DFT results

Task: estimate the derived from HSE06, and from the study of self-trapping (r²SCAN, with the carrier's self-interaction removed), with any spin-orbit correction result for BiAl(BO3)2 in R-3, rhombohedral.
Answer: calculated band gap, with any spin-orbit shift, less the depth of the self-trapped hole's level 3.11 eV